[SOGGA11] orthorhombic HMnOCl in Cmc21, #36 (remark: doubtful: it includes the strain energy of another functional's geometry): E_form = -0.89 eV atom⁻¹
[PBEsol] triclinic MgCd2Zn2O5 in P1, #1, (001) biaxial strain, ε∥ = -3%, ε⊥ = 0 (remark: doubtful: it relaxed to a cell whose proportions differ from the given one's by over 8%): orientationally averaged effective hole mass (harmonic average) = 0.409 mₑ, elastic strain energy = 21.79 meV atom⁻¹, average in-plane normal stress (+ tensile, − compressive) = -8.953 GPa
[GFN1-xTB (tight binding)] trigonal ordered Si0.5Sn0.5 in P-3m1, #164, uniaxially strained by +1% along [11-20]: average volume per atom = 27.5 Å³/atom
[PBEsol] CrCo2Ge in P4/mmm, -0.8% biaxial strain in the (110) plane: out-of-plane strain ε⊥ for the (110) orientation = 1.005 %
[PBEsol+SOC] Y2MnZrS6 in R3, spins up-up-down: maximum site-projected spin moment = 4.144 Bohr magnetons, maximum absolute local orbital moment = 0.004 Bohr magnetons, E − E(FM start) = -13.31 meV per Mn atom
[PBEsol] In2Al4As3Sb3 in P3m1: lowest zone-centre optic mode frequency (negative when imaginary) = 27.90 cm⁻¹
[MS-PBEl] trigonal YScAu2Ge2 in P3m1, #156: computed band-gap energy = 0.00 eV
[GW (G0W0@HSE06)] CdF2 in Pnma, on the lattice of CaF2: computed band-gap energy = 6.13 eV [lab value: unstrained CdF2 (Fm-3m): band gap 8.0 eV (approximate)]
[PET-OMAD-S (machine-learned potential)] orthorhombic Ga3Al2P4Sb in Imm2, #44, +1.5% isotropic strain within the (001) plane: average volume per atom = 22.1 Å³/atom
[PBEsol] tetragonal Ti4CrN4 in I4/m, #87, +2.4% isotropic strain within the (001) plane: total magnetic moment per atom = 0.07 μ_B/atom
[rev-vdW-DF2] orthorhombic Ni2Se3 in Cmcm, #63: E_form = -0.21 eV atom⁻¹
[PBEsol] orthorhombic ordered Hf0.5Ti0.5O2 in Cmmm, #65, at the lattice parameters of HfGeO4: elastic Debye temperature θD = 548.0 K
[HSE06] monoclinic Cr3Cu7 in C2/m, #12 (remark: not the ground state): DOS near EF (about ±0.2 eV) = 0.250 states/eV per atom, degree of spin polarisation around EF = 14.08 %, maximum site-projected spin moment = 3.861 Bohr magnetons
[PBEsol] cubic CsSrH3 in Pm-3m, #221, uniaxially strained by +1% along [001] (remark: without LO-TO splitting): highest phonon wavenumber at q = 0 (without LO–TO splitting) = 1065 cm⁻¹
[r2SCAN-L] tetragonal Hf2FeCu in P4/mmm, #123: E_form = -0.18 eV atom⁻¹
[r²SCAN] Pb2BeZnSe4 in Pmmm: density = 6.915 g/cm^3, average nearest-neighbor distance = 2.760 angstrom, unit-cell parameter a = 3.981 angstrom, unit-cell edge length b = 5.684 angstrom, c-axis lattice parameter = 8.539 angstrom, average distance from the Be site to its 6 nearest neighbors = 2.683 angstrom
[HSE06+D3(BJ)] monoclinic C2H6Hg2O6S2 in C2/c, #15, at 3 GPa: computed direct gap Eg,dir = 4.318 eV, orientationally averaged effective hole mass (harmonic average) = 1.088 mₑ
[PET-OMat-S (machine-learned potential)] tetragonal TiMn4Mo5 in P4/mmm, #123: second-order elastic constant C44 = 74.62 GPa, Poisson's ratio from the Hill-averaged bulk and shear moduli = 0.352, vL (polycrystal) = 5.511 km/s, speed of sound (shear waves, polycrystal) = 2.631 km/s, elastic Debye temperature θD = 366.8 K
[LDA] MnP-type MoAs in Pnma, +4.5% shear strain between [001] and [010]: computed band-gap energy = 0.00 eV
[r2SCAN+rVV10] tetragonal Fe2NiB in I-4, #82, uniaxially strained by +1% along [001]: total magnetic moment per atom = 1.39 μ_B/atom
[PET-MAD-S 1.6 (machine-learned potential)] hexagonal ZrAgZn in P-62m, #189: average volume per atom = 18.2 Å³/atom
[rMS-RPBEl] rhombohedral Ge3Si4C3 in R3m, #160, uniaxially strained by +3% along [11-20]: DOS near EF (about ±0.2 eV) = 0.117 states/eV per atom
[Stillinger-Weber (force field)] tetragonal Cd4SSe2Te in P-4m2, #115: second-order elastic constant C44 = 33.56 GPa, Poisson's ratio from the Hill-averaged bulk and shear moduli = 0.265, vL (polycrystal) = 3.986 km/s, speed of sound (shear waves, polycrystal) = 2.253 km/s, elastic Debye temperature θD = 244.5 K
[optB88-vdW] Na2Sc2As2O in I4/mmm, +3.6% uniaxial strain along [001], other dimensions held: DOS near EF (about ±0.2 eV) = 0.099 states/eV per atom
[SevenNet-0 (machine-learned potential)] tetragonal Co5NiCu in I4mm, #107: E_form = 0.04 eV atom⁻¹
[mBEEF] Bi-IV in Cmce, -0.75% biaxial strain in the (010) plane: DOS near EF (about ±0.2 eV) = 0.520 states/eV per atom
[r²SCAN] Fe5PtNi2 in I4/mmm: average volume per atom = 12.2 Å³/atom
[HSE06] cubic calcium dihydride (CaH2) in Fm-3m, #225, +1% isotropic strain within the (001) plane: density = 1.722 g/cm^3, average nearest-neighbor distance = 2.362 angstrom, shortest Ca–neighbor distance in the first coordination shell = 2.362 angstrom, maximum first-shell Ca–neighbour separation r_max = 2.362 angstrom, out-of-plane strain ε⊥ for the (001) orientation = -0.366 % [lab value: unstrained CaH2 (orthorhombic, Pnma): density 1.9 g/cm³ (calculated from unit cell)]
[rev-vdW-DF2] hexagonal tungsten telluride (WTe2) in P-6m2, #187, -0.5% isotropic strain within the (0001) plane (remark: doubtful): orientationally averaged effective hole mass (harmonic average) = 0.648 mₑ
[r²SCAN] monoclinic BaSnAs in P21/m, #11: density = 5.586 g/cm^3, average nearest-neighbor distance = 3.003 angstrom, unit-cell parameter a = 4.462 angstrom, unit-cell edge length b = 4.306 angstrom, c-axis lattice parameter = 10.48 angstrom, lattice angle β of the conventional cell = 102.3 deg
[PET-OMat-S (machine-learned potential)] tetragonal CaIn2Se4 in P-42m, #111: E_form = -0.88 eV atom⁻¹
[r2SCAN+D3(BJ)] monoclinic Ge2SnSSe5 in Cm, #8, at the lattice parameters of Hf2SnSSe5: average nearest-neighbor distance = 2.558 angstrom, average distance from the Ge site to its 6 nearest neighbors = 2.583 angstrom